DFT results

According to DFT-LDA, the (001) face of PdSe2 (space group Pa-3) (9.3 Å film) (remark: doubtful: it includes the strain energy of another functional's geometry) has a surface energy of 0.63 J/m².
According to DFT (PBE), the (0001) face of O6TeTl6 (space group R-3) (7.5 Å film) has a theoretical smallest direct gap of 1.821 eV.